Computed values

The reaction O-H* + MoO2Cl2 → O-MoO2Cl* + HCl at a full inhibitor layer of acetylacetone (enol) (bound by Hacac → C5H7O2* + H*; 0.7 per nm²) on amorphous SiO₂ with 4.1×10¹⁴ OH/cm² (1.45 nm² cell, gas at 10 Pa) was studied in transition-state theory on r2SCAN+rVV10 (remark: not checked against measurements; one patch of a glass that a learned potential made; the slab has a lower form; with estimated vibrations), where its log10(k_des/s⁻¹) of the gaseous product at 400 °C equals 12.2 and its log10 of the fraction of impinging molecules that react at 400 °C equals -2.7.